{"compound": "polar Pca2₁ phase of ZrO2 doped with N on 3.12% of anion sites and compensated by vacancies on 1.56% of O sites", "system": "monodomain (111) film under +2% biaxial epitaxial strain, Zr32O61N2 cell, long axis along 1, polarization (relative to fluorite) along 3", "method": "r²SCAN+rVV10", "remark": "not checked against measurements", "stiffness tensor element c11 [GPa]": 308, "stiffness tensor element c22 [GPa]": 370, "stiffness tensor element c33 [GPa]": 377, "stiffness tensor element c23 [GPa]": 118, "stiffness tensor element c13 [GPa]": 87, "stiffness tensor element c12 [GPa]": 111}
{"compound": "wurtzite-type Zn0.67Mg0.33O containing Y at 8.33% of cation sites and charge-balancing cation vacancies at 4.17% of cation sites", "system": "zero external stress, random alloy modelled by one Zn26Mg16Y4O48 SQS, no domain walls", "method": "DFT-r2SCAN", "remark": "not checked against measurements", "stiffness tensor element c11 [GPa]": 184, "stiffness tensor element c12 [GPa]": 107, "stiffness tensor element c13 [GPa]": 98, "stiffness tensor element c33 [GPa]": 164, "stiffness tensor element c44 [GPa]": 41}
{"compound": "ZrO2:B (Pca2₁, 12.5% cation-site substitution, 3.12% of O sites vacant for charge balance)", "system": "fully relaxed, one Zr28B4O62 special quasirandom structure (SQS), single-domain, x_1 along the long axis and x_3 along P, with P referenced to fluorite", "method": "DFT-PBEsol", "remark": "not checked against measurements; the polar phase is strongly distorted", "stiffness tensor element c11 [GPa]": 284, "stiffness tensor element c22 [GPa]": 283, "stiffness tensor element c33 [GPa]": 328, "stiffness tensor element c23 [GPa]": 96, "stiffness tensor element c13 [GPa]": 96, "stiffness tensor element c12 [GPa]": 95}
{"compound": "wurtzite AlN with 16.7% Sc on the cation sublattice", "system": "(0001) thin film under +1% biaxial strain, one quasirandom Al40Sc8N48 supercell, monodomain state", "method": "r²SCAN+rVV10", "remark": "not checked against measurements", "stiffness tensor element c11 [GPa]": 340, "stiffness tensor element c12 [GPa]": 137, "stiffness tensor element c13 [GPa]": 123, "stiffness tensor element c33 [GPa]": 258, "stiffness tensor element c44 [GPa]": 116}
{"compound": "wurtzite Al0.75Sc0.25N with Zn on 12.5% of the cation sites and compensating vacancies on 4.17% of the N sites", "system": "zero external stress, random alloy modelled by one Al30Sc12Zn6N46 SQS, no domain walls", "method": "DFT-r2SCAN", "remark": "not checked against measurements", "stiffness tensor element c11 [GPa]": 272, "stiffness tensor element c12 [GPa]": 130, "stiffness tensor element c13 [GPa]": 111, "stiffness tensor element c33 [GPa]": 206, "stiffness tensor element c44 [GPa]": 91}
{"compound": "Mg-Ti co-doped wurtzite GaN with 16.7% Mg and 16.7% Ti on the cation sites", "system": "(0001) thin film under 0% biaxial strain, one quasirandom Ga32Mg8Ti8N48 supercell, monodomain state", "method": "r²SCAN+rVV10", "remark": "not checked against measurements", "stiffness tensor element c11 [GPa]": 304, "stiffness tensor element c12 [GPa]": 133, "stiffness tensor element c13 [GPa]": 111, "stiffness tensor element c33 [GPa]": 291, "stiffness tensor element c44 [GPa]": 81}
{"compound": "Mg-Si co-doped wurtzite Al0.75Sc0.25N with 8.33% Mg and 8.33% Si on the cation sites", "system": "zero external stress, random alloy modelled by one Al28Sc12Si4Mg4N48 SQS, no domain walls", "method": "DFT-HSE06", "remark": "not checked against measurements", "stiffness tensor element c11 [GPa]": 320, "stiffness tensor element c12 [GPa]": 144, "stiffness tensor element c13 [GPa]": 125, "stiffness tensor element c33 [GPa]": 237, "stiffness tensor element c44 [GPa]": 105}
{"compound": "Hf0.5Zr0.5O2:La (Pca2₁, 6.25% cation-site substitution, 1.56% of O sites vacant for charge balance)", "system": "ε_biax = -3%, (001) film, one Hf15Zr15La2O63 SQS, monodomain, axes: 1 long, 3 along P (P = 0 in fluorite)", "method": "r²SCAN+rVV10", "remark": "not checked against measurements", "stiffness tensor element c11 [GPa]": 425, "stiffness tensor element c22 [GPa]": 357, "stiffness tensor element c33 [GPa]": 396, "stiffness tensor element c23 [GPa]": 155, "stiffness tensor element c13 [GPa]": 152, "stiffness tensor element c12 [GPa]": 192}
{"compound": "polar orthorhombic (Pca21) ZrO2 with La on 6.25% of the cation sites and Nb on 6.25% of the cation sites", "system": "(001) film at +2% biaxial strain, one quasi-random Zr28La2Nb2O64 cell, single domain, axis 1 the long one and 3 along the polarization as counted from fluorite", "method": "r²SCAN+rVV10", "remark": "not checked against measurements", "stiffness tensor element c11 [GPa]": 177, "stiffness tensor element c22 [GPa]": 330, "stiffness tensor element c33 [GPa]": 322, "stiffness tensor element c23 [GPa]": 101, "stiffness tensor element c13 [GPa]": 48, "stiffness tensor element c12 [GPa]": 45}
{"compound": "Hf0.5Zr0.5O2:Ca (Pca2₁, 3.12% cation-site substitution, 1.56% of O sites vacant for charge balance)", "system": "ε_biax = +1%, (001) film, one Zr16Hf15CaO63 SQS, monodomain, axes: 1 long, 3 along P (P = 0 in fluorite)", "method": "DFT-PBEsol", "remark": "not checked against measurements", "stiffness tensor element c11 [GPa]": 320, "stiffness tensor element c22 [GPa]": 363, "stiffness tensor element c33 [GPa]": 354, "stiffness tensor element c23 [GPa]": 117, "stiffness tensor element c13 [GPa]": 101, "stiffness tensor element c12 [GPa]": 118}
{"compound": "wurtzite Al0.75Sc0.25N with Be on 12.5% of the cation sites and compensating vacancies on 4.17% of the N sites", "system": "zero external stress, random alloy modelled by one Al30Sc12Be6N46 SQS, no domain walls", "method": "DFT-PBEsol", "remark": "not checked against measurements", "stiffness tensor element c11 [GPa]": 274, "stiffness tensor element c12 [GPa]": 131, "stiffness tensor element c13 [GPa]": 117, "stiffness tensor element c33 [GPa]": 177, "stiffness tensor element c44 [GPa]": 89}
{"compound": "wurtzite AlN with Ca on 12.5% of the cation sites and Zr on 12.5% of the cation sites", "system": "stress-free, one quasi-random Al36Ca6Zr6N48 cell, single domain", "method": "DFT-r2SCAN", "remark": "not checked against measurements", "stiffness tensor element c11 [GPa]": 295, "stiffness tensor element c12 [GPa]": 136, "stiffness tensor element c13 [GPa]": 115, "stiffness tensor element c33 [GPa]": 241, "stiffness tensor element c44 [GPa]": 92}
{"compound": "o-ZrO2 (Pca2₁, polar)", "system": "(101) film, equibiaxial strain 0%, single domain, long axis labelled 1, polarization axis labelled 3 with its sense taken from the fluorite parent", "method": "DFT-PBEsol", "remark": "not checked against measurements", "stiffness tensor element c11 [GPa]": 368, "stiffness tensor element c22 [GPa]": 376, "stiffness tensor element c33 [GPa]": 364, "stiffness tensor element c23 [GPa]": 126, "stiffness tensor element c13 [GPa]": 113, "stiffness tensor element c12 [GPa]": 147}
{"compound": "polar Pca2₁ ZrO2 with cation-site fractions of 12.5% Y and 12.5% Ta", "system": "fully relaxed, one Zr24Y4Ta4O64 special quasirandom structure (SQS), single-domain, x_1 along the long axis and x_3 along P, with P referenced to fluorite", "method": "DFT (LDA)", "remark": "not checked against measurements", "stiffness tensor element c11 [GPa]": 378, "stiffness tensor element c22 [GPa]": 382, "stiffness tensor element c33 [GPa]": 354, "stiffness tensor element c23 [GPa]": 130, "stiffness tensor element c13 [GPa]": 122, "stiffness tensor element c12 [GPa]": 158}
{"compound": "Zn-Ti co-doped wurtzite AlN with 4.17% Zn and 4.17% Ti on the cation sites", "system": "zero external stress, random alloy modelled by one Al44Zn2Ti2N48 SQS, no domain walls", "method": "r²SCAN+rVV10", "remark": "not checked against measurements", "stiffness tensor element c11 [GPa]": 390, "stiffness tensor element c12 [GPa]": 142, "stiffness tensor element c13 [GPa]": 112, "stiffness tensor element c33 [GPa]": 361, "stiffness tensor element c44 [GPa]": 116}
{"compound": "o-HfO2 (Pca2₁, polar)", "system": "(111) film, equibiaxial strain +3%, single domain, long axis labelled 1, polarization axis labelled 3 with its sense taken from the fluorite parent", "method": "DFT-r2SCAN", "remark": "not checked against measurements", "stiffness tensor element c11 [GPa]": 165, "stiffness tensor element c22 [GPa]": 366, "stiffness tensor element c33 [GPa]": 366, "stiffness tensor element c23 [GPa]": 93, "stiffness tensor element c13 [GPa]": 16, "stiffness tensor element c12 [GPa]": 44}
{"compound": "wurtzite Al0.75Sc0.25N with 16.7% Ga on the cation sublattice", "system": "zero external stress, random alloy modelled by one Al28Sc12Ga8N48 SQS, no domain walls", "method": "DFT-HSE06", "remark": "not checked against measurements", "stiffness tensor element c11 [GPa]": 327, "stiffness tensor element c12 [GPa]": 146, "stiffness tensor element c13 [GPa]": 126, "stiffness tensor element c33 [GPa]": 259, "stiffness tensor element c44 [GPa]": 102}
{"compound": "Be-Zr co-doped wurtzite AlN with 12.5% Be and 12.5% Zr on the cation sites", "system": "zero external stress, random alloy modelled by one Al36Be6Zr6N48 SQS, no domain walls", "method": "DFT-HSE06", "remark": "not checked against measurements; linear only in small strains", "stiffness tensor element c11 [GPa]": 344, "stiffness tensor element c12 [GPa]": 146, "stiffness tensor element c13 [GPa]": 122, "stiffness tensor element c33 [GPa]": 266, "stiffness tensor element c44 [GPa]": 111}
{"compound": "Ca-Zr co-doped wurtzite AlN with 8.33% Ca and 8.33% Zr on the cation sites", "system": "(0001) thin film under +1% biaxial strain, one quasirandom Al40Ca4Zr4N48 supercell, monodomain state", "method": "DFT-r2SCAN", "remark": "not checked against measurements", "stiffness tensor element c11 [GPa]": 314, "stiffness tensor element c12 [GPa]": 126, "stiffness tensor element c13 [GPa]": 112, "stiffness tensor element c33 [GPa]": 266, "stiffness tensor element c44 [GPa]": 104}
{"compound": "polar orthorhombic (Pca21) Hf0.5Zr0.5O2 with Sr on 6.25% of the cation sites and compensating vacancies on 3.12% of the O sites", "system": "(001) film at -2% biaxial strain, one quasi-random Hf15Zr15Sr2O62 cell, single domain, axis 1 the long one and 3 along the polarization as counted from fluorite", "method": "r²SCAN+rVV10", "remark": "not checked against measurements", "stiffness tensor element c11 [GPa]": 406, "stiffness tensor element c22 [GPa]": 338, "stiffness tensor element c33 [GPa]": 376, "stiffness tensor element c23 [GPa]": 130, "stiffness tensor element c13 [GPa]": 135, "stiffness tensor element c12 [GPa]": 176}
{"compound": "wurtzite Zn0.67Mg0.33O with Ca on 8.33% of the cation sites", "system": "stress-free, one quasi-random Zn28Mg16Ca4O48 cell, single domain", "method": "DFT-HSE06", "remark": "not checked against measurements", "stiffness tensor element c11 [GPa]": 195, "stiffness tensor element c12 [GPa]": 110, "stiffness tensor element c13 [GPa]": 98, "stiffness tensor element c33 [GPa]": 168, "stiffness tensor element c44 [GPa]": 46}
{"compound": "HfO2:Ca (Pca2₁, 3.12% cation-site substitution, 1.56% of O sites vacant for charge balance)", "system": "ε_biax = +2%, (001) film, one Hf31CaO63 SQS, monodomain, axes: 1 long, 3 along P (P = 0 in fluorite)", "method": "r²SCAN+rVV10", "remark": "not checked against measurements", "stiffness tensor element c11 [GPa]": 271, "stiffness tensor element c22 [GPa]": 372, "stiffness tensor element c33 [GPa]": 360, "stiffness tensor element c23 [GPa]": 109, "stiffness tensor element c13 [GPa]": 76, "stiffness tensor element c12 [GPa]": 83}
{"compound": "HfO2:Y (Pca2₁, 6.25% cation-site substitution, 1.56% of O sites vacant for charge balance)", "system": "ε_biax = -3%, (001) film, one Hf30Y2O63 SQS, monodomain, axes: 1 long, 3 along P (P = 0 in fluorite)", "method": "DFT-PBEsol", "remark": "not checked against measurements", "stiffness tensor element c11 [GPa]": 454, "stiffness tensor element c22 [GPa]": 387, "stiffness tensor element c33 [GPa]": 425, "stiffness tensor element c23 [GPa]": 157, "stiffness tensor element c13 [GPa]": 153, "stiffness tensor element c12 [GPa]": 215}
{"compound": "HfO2 (Pca2₁) doped with Zr at 25% of the cation sublattice", "system": "fully relaxed, one Hf24Zr8O64 special quasirandom structure (SQS), single-domain, x_1 along the long axis and x_3 along P, with P referenced to fluorite", "method": "r²SCAN+rVV10", "remark": "not checked against measurements", "stiffness tensor element c11 [GPa]": 405, "stiffness tensor element c22 [GPa]": 412, "stiffness tensor element c33 [GPa]": 399, "stiffness tensor element c23 [GPa]": 133, "stiffness tensor element c13 [GPa]": 118, "stiffness tensor element c12 [GPa]": 157}
{"compound": "polar orthorhombic (Pca21) HfO2 with Pb on 3.12% of the cation sites and compensating vacancies on 1.56% of the O sites", "system": "stress-free, one quasi-random Hf31PbO63 cell, single domain, axis 1 the long one and 3 along the polarization as counted from fluorite", "method": "DFT-HSE06", "remark": "not checked against measurements", "stiffness tensor element c11 [GPa]": 359, "stiffness tensor element c22 [GPa]": 391, "stiffness tensor element c33 [GPa]": 391, "stiffness tensor element c23 [GPa]": 123, "stiffness tensor element c13 [GPa]": 98, "stiffness tensor element c12 [GPa]": 131}
{"compound": "wurtzite AlN with Ca on 16.7% of the cation sites and Hf on 16.7% of the cation sites", "system": "(0001) film at +3% biaxial strain, one quasi-random Al32Ca8Hf8N48 cell, single domain", "method": "r²SCAN+rVV10", "remark": "not checked against measurements", "stiffness tensor element c11 [GPa]": 246, "stiffness tensor element c12 [GPa]": 111, "stiffness tensor element c13 [GPa]": 108, "stiffness tensor element c33 [GPa]": 171, "stiffness tensor element c44 [GPa]": 99}
{"compound": "polar orthorhombic (Pca21) HfO2 with La on 12.5% of the cation sites and Nb on 12.5% of the cation sites", "system": "stress-free, one quasi-random Hf24La4Nb4O64 cell, single domain, axis 1 the long one and 3 along the polarization as counted from fluorite", "method": "DFT (LDA)", "remark": "not checked against measurements", "stiffness tensor element c11 [GPa]": 328, "stiffness tensor element c22 [GPa]": 374, "stiffness tensor element c33 [GPa]": 316, "stiffness tensor element c23 [GPa]": 133, "stiffness tensor element c13 [GPa]": 102, "stiffness tensor element c12 [GPa]": 146}
{"compound": "polar o-phase of ZrO2 (Pca2_1) with Sn substituting 3.12% of the cations and 3.12% of the O sites left vacant without charge compensation", "system": "fully relaxed, one Zr31SnO62 special quasirandom structure (SQS), single-domain, x_1 along the long axis and x_3 along P, with P referenced to fluorite", "method": "r²SCAN+rVV10", "remark": "not checked against measurements", "stiffness tensor element c11 [GPa]": 343, "stiffness tensor element c22 [GPa]": 352, "stiffness tensor element c33 [GPa]": 344, "stiffness tensor element c23 [GPa]": 114, "stiffness tensor element c13 [GPa]": 99, "stiffness tensor element c12 [GPa]": 131}
{"compound": "AlN (wurtzite)", "system": "(0001) film, -3% biaxial strain, single-domain", "method": "DFT-r2SCAN", "remark": "not checked against measurements", "stiffness tensor element c11 [GPa]": 468, "stiffness tensor element c12 [GPa]": 186, "stiffness tensor element c13 [GPa]": 110, "stiffness tensor element c33 [GPa]": 473, "stiffness tensor element c44 [GPa]": 110}
{"compound": "polar orthorhombic (Pca21) HfO2 with Ti on 6.25% of the cation sites", "system": "(001) film at +2% biaxial strain, one quasi-random Hf30Ti2O64 cell, single domain, axis 1 the long one and 3 along the polarization as counted from fluorite", "method": "DFT (LDA)", "remark": "not checked against measurements", "stiffness tensor element c11 [GPa]": 254, "stiffness tensor element c22 [GPa]": 368, "stiffness tensor element c33 [GPa]": 354, "stiffness tensor element c23 [GPa]": 104, "stiffness tensor element c13 [GPa]": 66, "stiffness tensor element c12 [GPa]": 68}
{"compound": "Li-Ta co-doped wurtzite AlN with 8.33% Li and 8.33% Ta on the cation sites", "system": "zero external stress, random alloy modelled by one Al40Li4Ta4N48 SQS, no domain walls", "method": "DFT-HSE06", "remark": "not checked against measurements", "stiffness tensor element c11 [GPa]": 340, "stiffness tensor element c12 [GPa]": 136, "stiffness tensor element c13 [GPa]": 110, "stiffness tensor element c33 [GPa]": 238, "stiffness tensor element c44 [GPa]": 107}
{"compound": "Mg-V co-doped wurtzite AlN with 33.3% Mg and 16.7% V on the cation sites", "system": "zero external stress, random alloy modelled by one Al24Mg16V8N48 SQS, no domain walls", "method": "DFT-PBEsol", "remark": "not checked against measurements; the gap is narrow, which makes responses unsure", "stiffness tensor element c11 [GPa]": 269, "stiffness tensor element c12 [GPa]": 123, "stiffness tensor element c13 [GPa]": 108, "stiffness tensor element c33 [GPa]": 164, "stiffness tensor element c44 [GPa]": 80}